First-principles data

In-Ga-Zn oxide (amorphous, 1:3:2 metal atomic ratio), O atom (bonded to 1 In, 1 Ga and 2 Zn; 2.69 Å from the defect) at an O vacancy (charge +2; the missing O was bonded to 1 In and 2 Ga; nearest metals Ga at 2.2 Å, In at 2.6 Å, Ga at 3.0 Å, Zn at 3.4 Å and In at 3.5 Å)
functional: HSE06 on r2SCAN geometries
remark: such values missed their lab check; a learned potential made the glass; includes a lasting rearrangement of the glass
quadrupole coupling C_Q of ¹⁷O: -3.27 MHz

Ni3Sb [Pmmn], r2SCAN structure, axes a < c < b
functional: r2SCAN+SOC
ballistic conductance per area (across the (111) plane): 0.886 ×10¹⁵ S/m²

dipolar dissociation (DD) channel e⁻ + MnO(OH) → O⁻ + [Mn(OH)]⁺ + e⁻ (gas phase)
functional: CCSD(T)//ωB97X-D3(BJ)
remark: not checked against measurements
thermochemical threshold energy at 0 K: 10.23 eV

Si(OH)3-OAl(OH)2(H2O) in water, bond at the dash intact, prior to any attack
functional: ωB97M-V/SMD//B3LYP-D4
Si-O Wiberg bond order (bond to the leaving group): 0.81
intrinsic atomic orbital charge on the central Si: 1.95 e
intrinsic atomic orbital charge on the leaving O: -1.08 e
HOMO energy: -10.998 eV
LUMO energy (may be a diffuse state): 0.437 eV

gaseous Te(SiH3)2, name: bis(silyl)tellurium
functional: ωB97M-V//ωB97X-D3(BJ)
Si 3p share of the extra electron's orbital in the relaxed anion: 39 %
Te 5p share of the extra electron's orbital in the relaxed anion: 37 %
Si 3s share of the extra electron's orbital in the relaxed anion: 14 %
H 1s share of the extra electron's orbital in the relaxed anion: 7 %
root-mean-square radius of the extra electron's orbital in the relaxed anion: 2.5 Å

acetylacetonate transfer from adsorbed Zn(acac) to the Cu(111) surface to leave a bare Zn adatom, acac: acetylacetonate
functional: rev-vdW-DF2
remark: this method missed its lab check
activation barrier from the adsorbed reactant: 0.88 eV

gas-phase silylation reaction CuCl + Si2H6 → Cu(SiH3) + SiH3Cl
functional: PW6B95-D3(BJ)//ωB97X-D3(BJ)
remark: not checked against measurements
reaction enthalpy at 298 K: -29.5 kJ/mol

amorphous gallium zinc oxide with an atomic Ga:Zn ratio of 1:1, O atom (bonded to 1 Ga and 3 Zn; 3.45 Å from the defect) at interstitial H (charge -1; as H on metal; nearest metals Zn at 1.7 Å, Zn at 1.9 Å, Ga at 2.4 Å, Ga at 3.2 Å and Zn at 3.3 Å)
functional: r²SCAN
remark: not checked against measurements; a learned potential made the glass; usually not the lowest form at this charge; without the cell's charged background, about 0.2 eV higher per unit of positive charge; with the core hole its sign may differ
initial-state O 1s binding-energy shift (relative to its element's mean in the defect-free film): 0.20 eV
initial-state O 1s binding-energy shift (relative to the same atom without the defect): 0.00 eV